Simulation summary

We ran optB86b-vdW on r2SCAN geometries on solute Re atoms in CTa₂ (P-3m1, No. 164) (chemical potentials bounded by the elemental phases or spontaneous vacancy formation, competing compounds not considered) (remark: the same calculation in r2SCAN missed its lab check; this route is in doubt) and found that its equilibrium activation energy of diffusion by Ta vacancies, from its most stable site (Ta-rich) is 9.08 eV and its equilibrium activation energy of diffusion by Ta vacancies, from its most stable site (C-rich) is 8.08 eV.